DFT results

Co2Mn3O8 (space group P63mc) | LDA (remark: not the ground state) | largest local spin magnetic moment μ_spin 2.404 μ_B